Compound & Symmetry & System & Theory & Electron affinity [eV] \\
\hline
CaMg$_2$Sb$_2$ & #164 & (10$\bar{1}$1) facet, 17.7 Å film & DFT-PBEsol & 4.12 \\